## orthorhombic Sr2ZrSnO6 [No. 38]
PBE results
calculated smallest direct gap: 2.730 eV

## RuCu3 [C2/m], on the lattice of CoCu3
PBEsol results
near-Fermi-level density of states (DOS, window half-width ≈ 0.2 eV): 0.514 states/eV per atom
Fermi velocity averaged over the Fermi surface: 4.141 10⁵ m/s